Computed values

Q: What does r2SCAN on HSE06 geometries give for the N_O-Ti_In associate in bixbyite indium oxide (charge +1, spin 1/2, on the In site with 6 O at a mean 2.19 Å, about C1 symmetry, nucleus: In with 5 O at 2.18 to 2.21 Å and 1 N at 2.28 Å, 2.28 Å from the atom with the most spin) (remark: this charge is never the stable one; the isotropic part lacks core polarization)?
A: The ¹¹⁵In isotropic hyperfine constant is -126 MHz and the anisotropic ¹¹⁵In hyperfine interaction constant b (A∥ = a + 2b) is 1.72 MHz.

Task: estimate the HSE06 (partly with r2SCAN force constants) + T-matrix and Boltzmann transport result for Ir_Ga in beta-gallium oxide (1×10²⁰ cm⁻³ neutral defects on octahedrally coordinated Ga sites, at 300 K within the relaxation time approximation) (remark: the same calculation in r2SCAN missed its lab check).
Answer: frequency below which phonons contribute 50% of κ_L 2.2 THz and phonon MFP at 50% thermal conductivity accumulation 68 nm

Q: What does r2SCAN+rVV10 give for the band of the rock of CH3 bonded to Si (the highest in wavenumber of 3 such; 3 modes per cell) at the reacting site before the step O-SiMe3* + HfCl4 → O-HfCl3* + SiMe3Cl (earlier: SiMe3(NMe2) binds at O-H and loses NMe2 as HNMe2) on α-cristobalite SiO2(101) with 4.9 single silanols per nm² (1.6 nm² cell)?
A: The portion of the band attributable to the stated motion is 68 %.

Q: What does r2SCAN-D4/SMD//B3LYP-D4 give for Si–Ge bond cleavage in Si(GeH3)(OH)2-GeH3 (a cluster model of SiGe) by OH⁻ in aqueous solution (2 added explicit waters, c(etchant) = 1 mol/L, along the associative path) (remark: this method missed its lab check)?
A: The relative Gibbs energy of the pre-reactive complex (25 °C, separated reactants as zero) is -30.9 kJ mol⁻¹, the first transition-state free energy referenced to the reactants at infinite separation (silicon–oxygen bond formation, 25 °C) is 24.8 kJ mol⁻¹, the Gibbs energy change from the separated reactants to the first intermediate (adduct) at 25 °C is -12.2 kJ mol⁻¹, the ΔG(separated reactants → Int2) at 25 °C, with the bond cleaved and a new substituent on the central atom is -50.7 kJ mol⁻¹, the free energy of the H-transfer transition state TS3 relative to the isolated reactants at 25 °C is -51.5 kJ mol⁻¹ and the Gibbs energy ΔG of the post-reactive complex relative to the reactants at infinite separation (25 °C) is -118.1 kJ mol⁻¹.